First-principles data

Compound & Space group & System & Method & Remark & Average electron effective mass [m₀] \\
\hline
Sr3In2O6 & #139 & - & r²SCAN & - & 0.33 \\
Rb2CaMgBi2 & #115 & - & GGA-PBEsol & - & 0.09 \\
ordered BaS0.25Se0.75 & #166 & - & LDA (VWN) & - & 0.42 \\
ZrMo2O8 & #12 & +0.8% uniaxial strain along [001] & r²SCAN & - & 1.01 \\
Sb4SSeTe4 & #8 & - & r2SCAN+D3(BJ) & - & 0.14 \\
GeSn2Zn3O6 & #99 & - & rev-vdW-DF2 & - & 0.74 \\
C18H10O4 & P-1 & - & DFT-LDA & doubtful & 1.46 \\
CdTiO3 & #140 & - & r²SCAN & - & 0.34 \\
C4H16Cl6N2Pt & #71 & at 2 GPa & rVV10 & - & 1.10 \\
NaCaIrH6 & #129 & +1.6% biaxial strain in the (001) plane, other dimensions held & GGA-PBEsol & - & 0.53 \\
Hf2ZrSnS8 & P1 & - & r2SCAN+D3(BJ) & doubtful & 0.54 \\
SrB2PtO6 & #148 & - & r²SCAN & - & 2.36 \\
ordered In0.5Al0.5Te & #122 & - & TASK & - & 0.37 \\
chalcopyrite MgGeP2 & - & +1% biaxial strain in the (001) plane & SCAN & - & 0.36 \\
YAlCl6 & #5 & +2% biaxial strain in the (001) plane & HSE06+D3 & doubtful: two programs disagree under rev-vdW-DF2 & 1.19 \\
LaPtSbO6 & #162 & - & GGA-PBEsol & - & 0.65 \\
SrTiV2O8 & P-3m1 & - & r²SCAN & - & 1.09 \\
Cu2TiS3 & #9 & - & GGA-PBEsol & - & 0.90 \\
Pb2Zn3STe4 & #160 & on the lattice of Cd2Zn3STe4 & optPBE-vdW & - & 0.58 \\
CO & #62 & - & r2SCAN+D3(BJ) & - & 1.38 \\
ZnTiF6 & #225 & - & r²SCAN & doubtful & 7.70 \\
SeO2Cl2 & #43 & - & GLLB-SC & - & 0.88 \\
ordered Al0.5Ga1.5O3 & #146 & +1% biaxial strain in the (0001) plane & DFT-LDA & - & 0.27 \\
Cd3Sn2Se3TeS & #8 & - & GGA-PBEsol & - & 0.41 \\